Compound	Space group	Case	Method	Result
GeSbS	Pnna	holes	HSE06+SOC	thermoelectric power at 300 K and a carrier density of 1e+18 cm⁻³ 605 μV K⁻¹; thermoelectric power at 300 K and a carrier density of 1e+19 cm⁻³ 409 μV K⁻¹; thermoelectric power at 300 K and a carrier density of 1e+20 cm⁻³ 232 μV K⁻¹; thermoelectric power at 300 K and a carrier density of 1e+21 cm⁻³ 97 μV K⁻¹
SrMoN3	P1	temp. 300 K	r²SCAN	intragrain lattice thermal conductivity along a for a grain size of 100 nm 4.7 W m⁻¹ K⁻¹; lattice contribution to the thermal conductivity along b within one grain of size 100 nm 2.9 W m⁻¹ K⁻¹; phonon thermal conductivity in the c direction inside one 100 nm grain 2.8 W m⁻¹ K⁻¹